- non-crystalline InGaZnO4, O atom (bonded to 2 In and 2 Zn; 2.67 Å from the defect) at interstitial H (charge +1; as a hydroxyl; nearest metals Ga at 2.4 Å, Zn at 2.5 Å, Zn at 2.7 Å, Zn at 2.8 Å and Ga at 3.0 Å): r²SCAN (remark: not checked against measurements; a learned potential made the glass; without the cell's charged background, about 0.2 eV higher per unit of positive charge; with the core hole its sign may differ) initial-state O 1s core-level binding energy shift relative to the O average in the defect-free film -0.13 eV, initial-state chemical shift of the O 1s XPS binding energy from the same atom's defect-free value 0.11 eV